Simulation summary

Task: estimate the GGA-PBEsol result for a Va_Ge[0] center (10-fold site) in ordered TiSi₀.₅Ge₁.₅ (space group C222) (36-atom cell).
Answer: density of states within about 0.4 eV of the Fermi level 0.481 states/eV per atom

Q: What does HSE give for the (110) facet of Ta₂VW₃ (space group P4/mmm) (4.5 Å film)?
A: The work function is 4.8 eV.

Task: estimate the r2SCAN+rVV10 result for CaNiSb₂ (space group P4/nmm) (remark: doubtful).
Answer: density of states within about 0.2 eV of the Fermi level 0.484 states/eV per atom

Task: estimate the r²SCAN result for the (010) surface of CdZnS2 (space group Cm) (9.8 Å film).
Answer: ionization energy 6.2 eV

Q: What does GGA-PBEsol give for the (001) facet of Ni₄ZnO₅ (space group Immm) (21.9 Å film) (remark: not the ground state; doubtful: the cells may be in different spin or electronic states, so their differences needn't come from the stated change)?
A: The net magnetic moment is 0.5 μB/atom.

Task: estimate the HSE result for the (010) facet of La₂CoPtGe₄ (space group Amm2) (10.7 Å film).
Answer: work function 3.8 eV

Task: estimate the r²SCAN result for a neutral Co-on-Ga antisite (12-fold site) in Zr3Co2Ga4 (space group P-6) (27-atom cell, from the pure elements) (remark: doubtful: the cells may be in different spin or electronic states, so their differences needn't come from the stated change).
Answer: formation energy 1.1 eV

Q: What does r²SCAN give for Sc₅GaN₆ (space group C2/m)?
A: The lattice constant a is 5.479 Å, the lattice constant b is 9.483 Å and the lattice constant c is 5.476 Å.

Task: estimate the HSE result for a Va_Se[0] center (2-fold site) in GaSeS (space group P1) (36-atom cell, from the pure elements) (remark: doubtful: it includes the strain energy of another functional's geometry).
Answer: formation energy 0.7 eV

Q: What does GGA-PBEsol give for V11Ru (space group C2/m)?
A: The lattice constant a is 7.255 Å, the lattice constant b is 12.47 Å and the lattice constant c is 4.196 Å.

Task: estimate the BEEF-vdW result for ordered Mg₀.₅Cd₀.₅Se₀.₇₅Te₀.₂₅ (space group R3m).
Answer: hole mass (harmonic mean over directions) 0.326 m_e

Q: What does GGA-PBEsol give for the (110) facet of CrFeCoGa (space group F4̄3m) (6.0 Å film) (remark: doubtful)?
A: The work function is 4.8 eV.

Task: estimate the r2SCAN+rVV10 result for GeSi₅ (space group P2/c).
Answer: volume 20 Å³/atom

Task: estimate the MS1 result for the (112̄0) facet of PbSnSSe (space group R3m) (10.5 Å film) (remark: doubtful: the cells may differ in a second way, such as a distortion that only some of them made, so their differences needn't come from the stated change).
Answer: electron affinity 3.7 eV

Task: estimate the r²SCAN result for a Ti_Sc center in Sc₄MoAl₃ (space group I4/mmm) (5% Ti) (remark: doubtful: the average over energy may be far from the value at the Fermi level itself, and can even change the other way).
Answer: density of states within about 0.4 eV of the Fermi level 0.513 states/eV per atom

Q: What does r2SCAN+rVV10 give for a Cr_Ge center in Hf₃Ge₂ (space group P4/mbm) (1 in 12)?
A: The density of states within about 0.4 eV of the Fermi level is 0.613 states/eV per atom.